First-principles data

Compound	Space group	System	Method	Remark	Result	lab value
ZnSnSbAs	I4̄2d	statistically disordered mixed crystal	HSE06	-	computed electronic band gap 0.44 eV	-
hexagonal ordered W₀.₂₅Mo₀.₇₅S₂	P6̄m2	neutral molybdenum monovacancy, Mo-rich growth, Wyckoff site 1b at x = 0, y = 0, z = 0.5	r2SCAN+rVV10	-	E_form 7.42 eV	-
triclinic C₉H₉ClCuN₅	P1̄	(011) facet, terminated by H over a half layer of H and C, from the bulk band edges	r2SCAN+rVV10	-	ionisation energy 5.62 eV	-
pyrochlore Y2Ge2O7	Fd-3m	Ge on Y's site	HSE06	-	(+/−) thermodynamic transition level above the valence band edge 3.37 eV; (+/−) thermodynamic transition level below the conduction band edge 1.82 eV	-
cubic Li₃AlN₂	Ia3̄	native nitrogen interstitial	r2SCAN with HSE06 band edges	-	number of unpaired spins in charge state +2 1; number of unpaired spins in charge state 0 1; number of unpaired spins in charge state -1 0.00	-
rhombohedral GeTe	-	(112̄0) facet, terminated by a half layer of GeTe over GeTe, from the bulk band edges	HSE06	-	E_vac − E_CBM 3.92 eV	GeTe (R3m): electron affinity = 4.2 eV (2e+20 carriers per cm³, from Al-Al2O3-GeTe junction, tunnelling)
C6H18FeHgN4Sb2Se5	P-1	-	r2SCAN+rVV10	-	electron affinity of an isolated layer 2.31 eV; vertical distance between the top and bottom atoms of a layer 12.89 angstrom; stacking period per layer in the parent crystal 11.60 angstrom; d_min (interlayer, atom to atom) 2.54 angstrom	-
wurtzite AlN	-	interstitial lanthanum diffusion, 3+ charge state	HSE06	In r2SCAN a form with the displaced host atom further from the guest, or the host further rearranged, lies up to 1.0 eV below the lowest compact form	migration energy for two-dimensional diffusion in the (0 0 1) plane 1.62 eV	-
orthorhombic AgTaS₃	Cmcm	silver monovacancy	r2SCAN with HSE06 band edges	-	(0/−) thermodynamic transition level above the valence band edge 0.02 eV; (0/−) thermodynamic transition level below the conduction band edge 0.36 eV	-
cubic K₂AgSb₃O₉	Pn3̄	substitutional nitrogen on the oxygen site, 24h site at (0.04, 0.09, 0.75)	r2SCAN with HSE06 band edges	-	(+/0) thermodynamic transition level above the valence band edge 0.69 eV; (+/0) thermodynamic transition level below the conduction band edge 2.23 eV; (0/−) thermodynamic transition level above the valence band edge 1.95 eV; (0/−) thermodynamic transition level below the conduction band edge 0.97 eV	-
Cd2Mn3O8	C2/m	(100) surface, ending in Cd over 4 O	r2SCAN+U	-	direction-averaged surface stress (tensile positive) -2.4 N/m	-
tetragonal ordered Mg₀.₅Cd₀.₅Se	P4̄m2	selenium monovacancy	HSE06	further charges may be stable	(2+/0) thermodynamic transition level above the valence band edge 1.43 eV; (2+/0) thermodynamic transition level below the conduction band edge 1.06 eV	-
tetragonal ordered ZnSn₀.₅Si₀.₅As₂	I4̄	(101) facet, terminated by a half layer of Zn over As, from the bulk band edges	r2SCAN	-	E_vac − E_CBM 4.04 eV	-
columbite-type MgV2O6	Pbcn	self-trapped hole	r2SCAN	-	self-trapping energy 0.38 eV; energy level above the valence band maximum 1.27 eV; distortion energy E_dist 0.89 eV; hopping barrier 0.22 eV	-
InₓMo₁₋ₓN (x = 0.875)	P6₃mc	statistically disordered mixed crystal	r2SCAN	-	⟨d_NN(In–N)⟩ 2.18 angstrom; ⟨d_NN(Mo–N)⟩ 2.02 angstrom	-
α-quartz SiO₂	P3₂21	substitutional sulfur on the oxygen site next to substitutional carbon on the oxygen site	HSE06	the host may rearrange around C_O–S_O(+2)	total spin moment for q = +2 0 μ_B	-
Ca5MgZn2	I4/mcm	(101) surface, ending in Ca over Ca and Zn	r2SCAN	-	workfunction 2.68 eV	-
hexagonal CaAuSb	P6₃/mmc	(0001) facet, terminated by a half layer of Ca over AuSb	r2SCAN	-	workfunction 1.84 eV	-
ZnCN2	I-42d	Li on Zn's site	DD-RSH-CAM	further charges may be stable	ZPL of the conduction-band-to-defect transition (initial charge state 0) 4.79 eV; structural relaxation energy after a defect of charge 0 captures an electron 1.02 eV; average phonon energy ⟨ħω⟩ for electron trapping at a defect of charge 0 44 meV; lower bound on the electron–phonon coupling strength (Huang–Rhys S) for electron capture at defect charge 0 23.3; classical NMP barrier (e⁻ capture, initial charge state 0) 3.51 eV; photoluminescence peak energy for radiative recombination of a conduction-band electron with the defect in charge state 0 3.78 eV	-
tetragonal La₃CrN₅	I4/mcm	(101) facet, terminated by a half layer of N over N and La, from the bulk band edges	HSE06	-	E_vac − E_CBM 2.89 eV	-
monoclinic PdGeS₃	C2/m	antisite sulfur on the germanium sublattice, at the chemical potential limit most favorable to the defect	r2SCAN+rVV10 with HSE06 band edges	further charges may be stable	ΔE_f(q = +2) with the Fermi energy at the VBM 2.25 eV; ΔE_f(q = +1) with the Fermi energy at the VBM 1.46 eV; ΔE_f(q = 0) with the Fermi energy at the VBM 2.45 eV	-
beta-Ga2O3	C2/m	Li on Ga's site next to S on O's site	HSE06	-	(2+/0) thermodynamic transition level above the valence band edge 2.44 eV; (2+/0) thermodynamic transition level below the conduction band edge 1.74 eV; (0/2−) thermodynamic transition level above the valence band edge 2.54 eV; (0/2−) thermodynamic transition level below the conduction band edge 1.65 eV	-
GdScO3	P63/mmc	(10-11) surface, ending in half a plane of Gd over 2 O	r2SCAN	-	shift of the outer Gd atoms toward the vacuum, relative to the slab midplane -0.28 angstrom	-
4BS (Pb₅O₄(SO₄))	-	substitutional strontium on the lead site, site 4e, (x, y, z) = (0.14, 0.59, 0.38), μ limit with the lowest defect E_form	r2SCAN with HSE06 band edges	-	defect formation energy at mid-gap 1.03 eV	-